DFT results

- GaAs, bismuth substituting for gallium (Bi$_\text{Ga}$), most stable configuration of each charge state: DD-r²SCAN defect relaxation volume for q = 0 23.8 Å^3, strain derivative of the formation energy in charge state 0 under tensile biaxial strain in the (001) plane -127 meV/%, strain derivative of the defect formation energy under uniaxial tension along [110], charge state 0 -63 meV/%